DFT results

crystal, symmetry, method, remark, energy of mixing from Rb2O and Cs2O in the Fm-3m structure [meV/atom]
Rb7CsO4, P-43m, DFT (LDA), doubtful: it includes the strain energy of another functional's geometry, 3.620